Computed values

Compound & Space group & Case & Theory & Remark & Result \\
\hline
α-aluminum(III) oxide & - & N substituting for O (N_O), net magnetization 0 μB (q = +1), 1 μB (q = 0) & r²SCAN & the spin is unsure & total mass-weighted distortion ΔQ (+1/0) 3.68 amu^½ Å; maximum atomic displacement between charge states +1 and 0 0.69 Å \\
beta-trisilicon tetranitride & - & Tc substituting for Si (Tc_Si), net magnetization 3 μB (q = -4), 2 μB (q = -5) & HISS & one charge is never the lowest (negative U); an unsure charge correction & total mass-weighted distortion ΔQ (-4/-5) 1.09 amu^½ Å; maximum atomic displacement between charge states -4 and -5 0.07 Å \\
3C-SiC & F-43m & Au on Si's site, net spin 2 μB at charge +1 and 3 μB at charge 0 & DD-r²SCAN & - & total mass-weighted distortion ΔQ (+1/0) 0.56 amu^½ Å; maximum atomic displacement between charge states +1 and 0 0.05 Å \\
diamond cubic elemental silicon & - & Ge–S complex (Ge_Si–S_Si), net magnetization 1 μB (q = +1), 0 μB (q = 0) & DD-r²SCAN & - & total mass-weighted distortion ΔQ (+1/0) 1.05 amu^½ Å; maximum atomic displacement between charge states +1 and 0 0.12 Å \\
β-gallium sesquioxide & C2/m & Zr–vacancy complex (Zr_Ga–V_Ga), on a 4-coordinated Ga (⟨Ga–O⟩ = 1.84 Å) and a 6-coordinated Ga (⟨Ga–O⟩ = 2.00 Å), M = 1 μB (q = -1) and 0 μB (q = -2), metastable structure at q = -1, -2 & r²SCAN & one charge is never the lowest (negative U) & total mass-weighted distortion ΔQ (-1/-2) 2.29 amu^½ Å; maximum atomic displacement between charge states -1 and -2 0.16 Å \\
monoclinic hafnium(IV) oxide & P21/c & W–vacancy complex (W_Hf–V_Hf), N↑ − N↓ equivalent to 1 μB at q = +1 and 0 μB at q = 0, higher-lying local minimum at q = 0 & HISS & one charge is never the lowest (negative U) & total mass-weighted distortion ΔQ (+1/0) 3.59 amu^½ Å; maximum atomic displacement between charge states +1 and 0 0.16 Å \\
antiferrodistortive strontium titanium trioxide & - & Ir substituting for Ti (Ir_Ti), net magnetization 1 μB (q = 0), 0 μB (q = -1) & HSE & depends on the cell's size; may include a distortion of the host itself & total mass-weighted distortion ΔQ (0/-1) 1.34 amu^½ Å; maximum atomic displacement between charge states 0 and -1 0.07 Å \\